{"formula": "monolayer of InSe atop a polar Al2Te3 monolayer isostructural with α-In2Se3", "case": "1×1 on 1×1 supercell, polar layer strained to match, polarization pointing away from InSe, which sits on the sixfold-coordinated side", "xc": "HSE06 on r2SCAN+rVV10 geometries", "remark": "not checked against measurements", "calculated band gap [eV]": 1.33}
{"formula": "unsupported (01-12) slab of corundum-type α-Al2O3 (space group R-3c) containing 8 cation layers", "case": "indexing cell 4.8 Å × 4.8 Å × 13.0 Å, H2O uptake of 3 per 24 Å² per side", "xc": "r2SCAN+rVV10", "remark": "not checked against measurements", "surface stress along the cell's 4.75 Å edge (positive if tensile) [N/m]": -0.47, "surface stress perpendicular to the cell's 4.75 Å edge (positive if tensile) [N/m]": 0.54, "magnitude of the shear surface stress along the cell's 4.75 Å edge [N/m]": 1.40}
{"formula": "monoclinic ZrO2", "case": "point defect Ga_Zr, charge state -1", "xc": "DFT (r2SCAN)", "Bader charge of O (one atom 1.9 Å from the defect's centre) [e]": -1.29, "Bader charge of O (mean over 2 atoms 2.0 Å from the defect's centre) [e]": -1.30, "Bader charge of O (mean over 2 atoms 2.1 Å from the defect's centre) [e]": -1.35, "Bader charge of O (one atom 2.2 Å from the defect's centre) [e]": -1.34, "Bader charge of O (one atom 2.7 Å from the defect's centre) [e]": -1.31, "Bader charge of Zr (one atom 3.2 Å from the defect's centre) [e]": 2.66}
{"formula": "polar orthorhombic HfO2", "sg": "No. 29", "case": "O_i-O_i pair, most stable geometry for each charge state", "xc": "DFT (r2SCAN)", "remark": "not checked against measurements", "lowest principal value of the elastic dipole (positive if it expands the crystal) (charge +2, Fermi level at the valence band top) [eV]": 13.6, "middle principal value of the elastic dipole (positive if it expands the crystal) (charge +2, Fermi level at the valence band top) [eV]": 23.0, "highest principal value of the elastic dipole (positive if it expands the crystal) (charge +2, Fermi level at the valence band top) [eV]": 35.8}
{"formula": "amorphous ZrSiO4", "case": "reaction Zr-O + H2O → Zr-OH + H-O of one molecule with one Zr-O bond, at one 2.02 Å bond picked for a low product, with the attacked Zr bonded to 6 O, and the leaving O to 3 Zr at angles of 92° and 159° to the bond", "xc": "r2SCAN+rVV10", "remark": "a learned potential made the glass; other bonds change too; the attacked bond doesn't fully break", "zero-point correction to the reaction energy (from the free gas and the empty glass) [eV]": 0.11}
{"formula": "amorphous In-Ga mixed oxide with a molar In-to-Ga ratio of 3:1", "case": "Ga atom (bonded to 4 O; 2.75 Å from the defect) at interstitial H (charge -1; as H on metal; nearest metals In at 1.9 Å, In at 2.0 Å, Ga at 2.8 Å, Ga at 3.2 Å and In at 3.4 Å)", "xc": "LAK on r2SCAN geometries", "remark": "such values missed their lab check; a learned potential made the glass; usually not the lowest form at this charge", "quadrupole coupling C_Q of ⁷¹Ga [MHz]": 14.4}
{"formula": "Mo", "sg": "No. 229", "case": "under (112)[-1-11] shear, all other stress components relaxed", "xc": "DFT (r2SCAN)", "strain energy (at 1.4% shear strain) [meV/atom]": 1.3, "strain energy (at 3.5% shear strain) [meV/atom]": 8.2, "strain energy (at 7% shear strain) [meV/atom]": 32.7, "strain energy (at 10.5% shear strain) [meV/atom]": 71.8, "strain energy (at 14% shear strain) [meV/atom]": 122.6, "strain energy (at 17.5% shear strain) [meV/atom]": 179.9}
{"formula": "AlAs", "sg": "No. 216", "case": "(111) coherent twin boundary, ortho-twin", "xc": "LDA on r2SCAN geometries", "remark": "not checked against measurements", "fault energy [mJ/m²]": 7.6}
{"formula": "gaseous CH3NHC(CH3)CHCO", "xc": "ωB97M-V//ωB97X-D3(BJ)", "remark": "not checked against measurements", "adiabatic ionization energy [eV]": 5.41}
{"formula": "W(110)/a-HfO2/W(110)", "case": "Hf atom (bonded to 6 O at 2.04 to 2.25 Å; 3.1 Å into the amorphous HfO2 from the electrode's outer plane) in a stack", "xc": "PBEsol ΔSCF on r2SCAN geometries", "remark": "atoms' shifts narrowly missed their lab check; one small model of the interface; the stack has a lower, rebuilt form; a final state screened by an electron from the metal, up to 1 eV under the poorly screened one; the oxide's binding energies are probably too high", "difference of the Hf 4f binding energy from that of gaseous HfF4 (the solid's counted from the Fermi level, and the gas's from the vacuum level) [eV]": -8.68}
{"formula": "Rh atom occupying an Ta site in amorphous TaC", "case": "mean of the per-site values", "xc": "RPBE on r2SCAN geometries", "remark": "not checked against measurements; a learned potential made the glass; some hops don't start from their lowest state; some hops differ from the host atom's; sites were chosen for an easy hop of the host's atom", "binding energy to a neighbouring Ta vacancy (positive if they attract) [eV]": -0.25, "activation energy of the vacancy hop relative to Ta's own (barrier difference less binding) [eV]": -0.50}
{"formula": "free pair of neutral nickel and lanthanum atoms", "case": "zero of energy at infinitely separated atoms, lowest electronic state obtained", "xc": "scalar-relativistic MP2", "remark": "not checked against measurements; less sure, as one determinant describes the pair poorly", "interaction energy (1.1 Å apart) [eV]": 83.60, "interaction energy (1.2 Å apart) [eV]": 49.57}
{"formula": "Lu-doped layered hexagonal AlN (16.7% of cation sites, layers held flat)", "case": "in-plane lattice fixed to that of wurtzite (0001) at +3% biaxial strain, one Al40Lu8N48 special quasirandom structure", "xc": "HSE06 on r2SCAN+rVV10 geometries", "remark": "not checked against measurements", "highest filled level relative to the wurtzite film's (aligned at the anions) [eV]": 1.10, "lowest empty level relative to the wurtzite film's (aligned at the anions) [eV]": 0.15}
{"formula": "O3(ads) → O2(ads) + O(ads) on the Pt(111) surface", "xc": "RPBE//rev-vdW-DF2", "remark": "it probably has a faster way to split", "activation barrier from the adsorbed reactant [eV]": 0.12, "energy of the transition state relative to the gas-phase reactant [eV]": -0.90}
{"formula": "F on O's site in amorphous In-Ga-Zn oxide (In:Ga:Zn = 4:2:3)", "case": "at an O site originally bonded to Ga at 1.82 Å, Zn at 1.97 Å, Zn at 2.02 Å, In at 2.26 Å", "xc": "DD-PBE0", "remark": "a learned potential made the glass; not checked against measurements; one site in one model", "reaction energy of filling the O vacancy (negative if favourable) (from ½F2, charge 0 when empty and +1 when filled, Fermi level at the conduction band minimum) [eV]": -4.16, "reaction energy of filling the O vacancy (negative if favourable) (from ½F2, charge +2 when empty and +1 when filled, Fermi level at the conduction band minimum) [eV]": -4.40}
{"formula": "MoSi2 with an amorphous structure", "case": "amorphized by a melt-quench cycle", "xc": "DFT-PBEsol", "remark": "a learned potential made the glass", "density [g/cm³]": 5.84, "volume change from the I4/mmm crystal with as many atoms (uncertain by 0.5 points or more) [%]": 8.7}